Crystal & Symmetry & Method & Remark & Mean bond length between the Pb site and its 3 nearest neighbours [angstrom] \\
\hline
PbSnS$_{2}$ & Pm & r2SCAN+rVV10 & doubtful: the cells may differ in a second way, such as a distortion that only some of them made, so their differences needn't come from the stated change & 2.860 \\